Simulation summary

rMS-RPBEl run on Si5Ge3Sn2 (space group Imm2), neutral Sn vacancy (next to 2 Ge and 2 Si), 30-atom cell finished: calculated gap between the highest occupied and lowest unoccupied levels = 0.000 eV
r²SCAN run on Mg3Zn4Se7 (space group R3m), neutral Zn vacancy (site 4 of 4), 42-atom cell finished: calculated gap between the highest occupied and lowest unoccupied levels = 0.000 eV
HSE06+D3(BJ) run on HfS3TeZr (space group P2/m), Hf_{i}^×, 24-atom host supercell finished: calculated gap between the highest occupied and lowest unoccupied levels = 0.000 eV
r²SCAN run on As2In4PSb (space group P1), Cu_{i}^×, 32-atom host supercell finished: calculated gap between the highest occupied and lowest unoccupied levels = 0.000 eV
HSE run on scheelite-type BaMoO4 (space group I41/a), Ru substituting for Mo, 1 in 8 finished: calculated gap between the highest occupied and lowest unoccupied levels = 2.551 eV, net spin magnetization integrated over the cell = 2 μ_B, max. atomic spin moment m_s = 0.949 μ_B
r²SCAN run on GePdZr (space group Pnma), Sn_{Ge}, 1-in-8 replacement finished: calculated gap between the highest occupied and lowest unoccupied levels = 0.000 eV
B1WC run on B2CuO6Sn (space group P-1) finished: calculated gap between the highest occupied and lowest unoccupied levels = 3.003 eV, max. atomic spin moment m_s = 0.740 μ_B
r2SCAN+rVV10 run on Cd2S2SeSn (space group P3m1), Se_{S}^× (next to 6 Cd), 24-atom host supercell finished: calculated gap between the highest occupied and lowest unoccupied levels = 0.000 eV